Computed values

Task: estimate the DFT-PBEsol result for a neutral Ag-on-Mo antisite in a sheet of Ag2MoBr6 (36-atom cell).
Answer: electronic DOS in a window of about ±0.4 eV centered on the Fermi energy 0.657 states/eV per atom, spin polarization near E$_{F}$ 42.43 %, net spin magnetic moment per cell 3.013 μB and maximum local spin moment 1.460 μB